Simulation summary

We ran PBEsol, quasi-harmonic to first order on double perovskite TiNiLa<sub>2</sub>O<sub>6</sub> and found that its direction-averaged linear CTE at 300 K from PBEsol is 7.7 10⁻⁶/K, its PBEsol mean coefficient of linear thermal expansion (CLTE) between 300 and 1000 K is 9.0 10⁻⁶/K, its mode-averaged Grüneisen parameter at 300 K calculated with the PBEsol functional is 1.32 and its PBEsol thermal pressure coefficient at 300 K is 3.76 MPa/K.
When thallium gallium telluride (TlGaTe<sub>2</sub>) in #140 is calculated with PBEsol, quasi-harmonic to first order, the direction-averaged linear CTE at 300 K from PBEsol is 27.9 10⁻⁶/K, the mode-averaged Grüneisen parameter at 300 K calculated with the PBEsol functional is 1.68 and the PBEsol thermal pressure coefficient at 300 K is 2.30 MPa/K.
We ran PBEsol, quasi-harmonic to first order on Mg2Co5B4 in Pbam and found that its direction-averaged linear CTE at 300 K from PBEsol is 9.0 10⁻⁶/K, its PBEsol mean coefficient of linear thermal expansion (CLTE) between 300 and 1000 K is 10.6 10⁻⁶/K, its mode-averaged Grüneisen parameter at 300 K calculated with the PBEsol functional is 1.61 and its PBEsol thermal pressure coefficient at 300 K is 5.80 MPa/K.